Simulation summary

We ran MS1 on LaMo11Ir4 (Immm) (close pair) (remark: doubtful: it includes the strain energy of another functional's geometry) and found that its interaction energy of the pair (negative for attraction) is -0.706 eV. We ran hybrid DFT (HSE06) on a (100)-cut slab of intermetallic PdAuAg (with a thickness of about 9 Å, orientation given in the ordered crystal's own axes) and found that its work function is 4.82 eV. When Zn at the Cu position (6-fold site) in lanthanum copper oxide LaCu7O12 (Im-3) (site fraction 1/14) is calculated with hybrid DFT (HSE06) (remark: doubtful: the cells may be in different spin or electronic states, so their differences needn't come from the stated change), the density of states within about 0.4 eV of the Fermi level is 0.199 states/eV per atom. We ran PET-OMAD-S (machine-learned potential) on Ga6NSb3As2 (Pm) and found that its volume is 23.3 Å³ per atom. We ran TM on a neutral B interstitial in intermetallic Ti3NbRu4 (P4/mmm) (32-site supercell, all Δμ = 0 relative to the elemental phases) (remark: doubtful: it includes the strain energy of another functional's geometry) and found that its formation energy is 0.66 eV. When Cd substituting for Al in NiAs-type AlAs (P63/mmc) (1 in 24) is calculated with DFT (r2SCAN), the substitution energy is 1.18 eV. We ran vdW-DF-cx on Ga3PAs2 (C2) and found that its theoretical smallest direct gap is 0.905 eV. We ran DFT (PBEsol) on Co2AlSiGe2 (P-4m2) and found that its theoretical band gap is 0.00 eV. When a sheet of FeNiSe4 (C2/m) (2 layers) is calculated with HSEsol, the largest spin moment on one atom is 2.617 μB. We ran DFT (PBEsol) on Al at the Si position in SiGeO4 (Cmmm) (site fraction 1/4) and found that its theoretical widest gap near the Fermi level is 2.962 eV and its theoretical gap between filled and empty levels is 0.000 eV. When neutral interstitial Ca in strontium calcium oxide SrCaO2 (P4/mmm) (periodic cell with 32 atoms) is calculated with DFT (PBEsol) (remark: doubtful), the net spin moment of the cell is 0.266 μB and the largest spin moment on one atom is 0.046 μB. We ran MACE-MPA-0 (machine-learned potential) on the zirconium cobalt silicide Zr2CoSi2 (C2/m) and found that its formation energy is -0.91 eV per atom. When the (11-20) facet of lead cadmium tin sulfide Pb2CdSn2S5 (R-3m) (slab thickness = 6.1 Å) is calculated with hybrid DFT (HSE06), the theoretical smallest direct gap is 0.553 eV. We ran SevenNet-l3i5 (machine-learned potential) on a neutral Sb-on-P antisite defect in Ti4C2SbP (P-6m2) (32-site supercell, all Δμ = 0 relative to the elemental phases) and found that its formation energy is 2.20 eV. When a neutral Rh vacancy (site 2 of 2) in NbFeRh6 (P4/mmm) (32-atom cell, from the pure elements) is calculated with MACE-MPA-0 (machine-learned potential), the formation energy is 2.34 eV. When Ge at the Ga position (next to 5 Ga) in intermetallic CePdGa6 (P4/mmm) (site fraction 1/24) is calculated with BEEF-vdW, the density of states within about 0.4 eV of the Fermi level is 0.942 states/eV per atom, the spin polarisation near the Fermi level is 56.74 % and the largest spin moment on one atom is 0.836 μB. When intermetallic MgSc6Sn (P-6m2) is calculated with PET-OMat-S (machine-learned potential), the formation energy is -0.22 eV per atom. When the (100) facet of copper indium aluminum telluride Cu2InAlTe4 (I-42m) (slab thickness = 15.2 Å) is calculated with DFT (PBEsol), the surface energy is 0.55 J/m². We ran DFT (r2SCAN) on the lutetium manganese ruthenium silicide LuMnRuSi2 (I-4m2) and found that its elastic constant C13 is 98.91 GPa, its elastic constant C33 is 263.7 GPa, its elastic constant C44 is 94.95 GPa, its largest spin moment on one atom is 3.038 μB, its Poisson's ratio (Hill average) is 0.261 and its longitudinal speed of sound in a polycrystal is 5.707 km/s. When a two-dimensional structure of tantalum ditelluride (P-6m2) (thickness 1 layer) is calculated with r2SCAN+D3(BJ), the cleavage energy is 0.45 J/m². We ran DFT (PBEsol) on GaB3N4 (P-43m) and found that its volume is 7.1 Å³ per atom. When ZrTi2Co3Cu6 (Fmmm) is calculated with SevenNet-l3i5 (machine-learned potential), the shear modulus (Hill average) is 24.12 GPa, the Young's modulus (Hill average) is 68.81 GPa, the highest zone-centre vibration of the computed cell is 258.4 cm⁻¹, the energy of mixing from ZrCoCu2 and TiCoCu2 in the I4/mmm structure is 12.52 meV/atom, the Poisson's ratio (Hill average) is 0.426 and the longitudinal speed of sound in a polycrystal is 4.851 km/s. We ran DFT (r2SCAN) on the (11-20) facet of magnesium yttrium rhodium antimonide MgYRh4Sb2 (R-3m) (slab thickness = 11.1 Å) and found that its surface energy is 1.18 J/m². When Sb at the Al position (12-fold site) in epsilon-Fe5Al8 (site fraction 1/16) is calculated with DFT (PBEsol), the density of states within about 0.4 eV of the Fermi level is 0.657 states/eV per atom, the spin polarisation near the Fermi level is -55.14 % and the largest spin moment on one atom is 1.700 μB.